Calculated properties

β-Si3N4(0001) with 6.0 OH and 6.0 NH per nm², reaction [C4H12NSi]* + Ru(tmm)(CO)3 → [C4H12NSi]Ru(tmm)(CO)2* + CO (Ru(tmm)(CO)3 = tricarbonyl(trimethylenemethane)ruthenium) at a full inhibitor layer of bis(dimethylamino)dimethylsilane (bound by SiMe2(NMe2)2 + H* → SiC4H12N* + C2H7N; 2.0 per nm²), less one molecule per cell,, 1.50 nm² cell
functional: ωB97M-V//r²SCAN+rVV10
remark: not checked against measurements; an unconfirmed saddle; the slab has a lower form
transition-state energy (relative to the separated reactants): 1.59 eV
activation barrier (from the adsorbed state): 2.36 eV

a-HfO$_{2}$ with an OH site density of 6.7 sites/nm², reaction O-H* + HfCp(NMe2)3 → O-Hf(C5H5)(NMe2)2* + HNMe2 (HfCp(NMe2)3 = (cyclopentadienyl)tris(dimethylamido)hafnium) at a full inhibitor layer of isopropanol (bound by iPrOH + OH* → C3H7O* + H2O; 5.0 per nm²), A = 1.19 nm² per cell
functional: optB88-vdW//r²SCAN+rVV10
remark: not checked against measurements; a surface atom is drawn up, over an unknown barrier; from a constrained structure, not a true saddle; one patch of a glass that a learned potential made
transition-state energy (relative to the separated reactants): 5.44 eV
activation barrier (from the adsorbed state): 6.48 eV
shift of the transition-state energy by the inhibitor (inhibited less uninhibited surface, each at its best site): 7.18 eV

clean W(110) surface, reaction Mo(NMe2)4 → C8H23MoN4* + H* (by C-H scission; Mo(NMe2)4 = tetrakis(dimethylamido)molybdenum), A = 1.13 nm² per cell
functional: RPBE//r²SCAN+rVV10
remark: r2SCAN+rVV10 missed its lab check on barriers; other bonds change too
transition-state energy (relative to the separated reactants): -0.19 eV

methylated a-SiO$_{2}$ slab modeling SiOCH, bearing 2.8 Si-CH$_{3}$ groups and 1.4 OH groups per nm², reaction O-[C3H9Si]* + AlEt3 → O-AlEt2* + [C3H9Si]Et (AlEt3 = triethylaluminium) at a full inhibitor layer of (dimethylamino)trimethylsilane (bound by SiMe3(NMe2) + H* → SiC3H9* + C2H7N; 0.7 per nm²), A = 1.45 nm² per cell
functional: optB88-vdW//r²SCAN+rVV10
remark: not checked against measurements; one patch of a glass that a learned potential made; the slab may have a lower form
transition-state energy (relative to the separated reactants): 0.67 eV
activation barrier (from the adsorbed state): 1.59 eV
reaction energy (from the separated reactants to the adsorbed products): -1.27 eV
reaction energy (from the separated reactants to the separated products): -0.74 eV